First-principles data

interstitial H near the interface of nitrided SiO2 on Si0.75Ge0.25(110) strained to Si, in Si0.75Ge0.25, 9.5 Å from interface 1, bonds to 2 Si in charge state +1, to 1 Si in charge state -1
functional: hybrid DFT (HSE06)
remark: one site in one model; a metastable level; this method missed its lab check
transition level above valence band of Si0.75Ge0.25 (+1/0): 0.72 eV
transition level below conduction band of Si0.75Ge0.25 (+1/0): 0.18 eV
transition level above valence band of amorphous SiO2 (+1/0): 4.48 eV
transition level below conduction band of amorphous SiO2 (+1/0): 2.99 eV
transition level above valence band of Si0.75Ge0.25 (0/-1): 0.28 eV
transition level below conduction band of Si0.75Ge0.25 (0/-1): 0.62 eV